First-principles data

According to HSE06 on r2SCAN geometries, an O atom (bonded to 1 In, 2 Ga and 1 Zn at 1.89 to 2.22 Å) in InGaZnO4 with an amorphous structure (quenched sample no. 8, free of defects) (remark: such values missed their lab check; a learned potential made the glass) has a C_Q(¹⁷O) of 3.64 MHz.